Calculated properties

- initially bare Cu(111), then modified (added I: 6.1 per nm²), recoil ejection of CuI from the surface, kick along the outward normal to the group CuI as a whole with ligands that it shared with its neighbours, which has 9 Cu-Cu and 2 I-Cu bonds to the surface and whose Cu lies 2.22 Å below the highest atom, 0.66 nm² cell at 0 K, one trajectory after a recoil of 5.973 eV: r²SCAN molecular dynamics kinetic energy of the CuI centre-of-mass motion normal to the surface after 23.03 fs 5.38 eV, kinetic energy of the CuI centre-of-mass motion normal to the surface after 46.46 fs 4.63 eV, kinetic energy of the CuI centre-of-mass motion normal to the surface after 66.68 fs 4.05 eV, kinetic energy of the CuI centre-of-mass motion normal to the surface after 92.21 fs 3.36 eV, kinetic energy of the CuI centre-of-mass motion normal to the surface after 125.94 fs 2.65 eV, kinetic energy of the CuI centre-of-mass motion normal to the surface after 153.1 fs 2.26 eV